Calculated properties

SSeSn (space group P3m1)
functional: r²SCAN+D3(BJ)
lattice constant a: 3.743 angstrom
length of lattice vector c: 30.41 angstrom

A15 Nb₃Sn, Zn incorporated on the Sn sublattice (Zn_Sn), 25% Zn-doped
functional: DFT (r2SCAN)
lattice constant a: 5.266 angstrom
average bond length at the dopant site (12 nearest neighbors): 2.869 angstrom
per-atom volume change ΔV/V0: -2.056 %